Simulation summary

| crystal | symmetry | case | theory | remark | result |
|---|---|---|---|---|---|
| HgCdSTe(112̄0) slab | P3m1 | thickness t = 8.7 Å | DFT (r2SCAN) | - | mean NN distance 2.573 Å; film thickness t from the outermost nuclear positions 7.543 Å; min. internuclear distance 2.477 Å |
| LiSrSbS₃(010) slab | P2₁/c | thickness t = 12.4 Å | DFT-PBE | - | valence band maximum below the vacuum level 4.84 eV |
| SnGe₂ | P3̄m1 | neutral vacant tin site, periodic cell with 24 atoms | SCAN | - | density of electronic states g(E) within roughly 0.4 eV on either side of the Fermi level 0.327 states/eV per atom |
| YTiGe | P4/nmm | neutral hydrogen in an interstitial position, 24 atoms per supercell, pure elements as reference | optB88-vdW | doubtful: it includes the strain energy of another functional's geometry | defect formation energy -0.96 eV |
| Si3C2Ge | I-4m2 | (100) surface, 9.8 Å film | DFT-PBEsol | - | density of electronic states g(E) within roughly 0.2 eV on either side of the Fermi level 0.131 states/eV per atom |
| Mg2Zn | - | (001) film, about 10 Å thick ({0001} on the underlying hexagonal axes) | DFT-PBE | - | work function Φ 3.83 eV |
| Li₂TaNbO₆ | R3̄ | - | MS2 | - | me* 0.61 mₑ |
| HfZrNbN₃(010) slab | Imm2 | thickness t = 8.9 Å | optB88-vdW | doubtful: it includes the strain energy of another functional's geometry | E_surf 1.75 J/m^2 |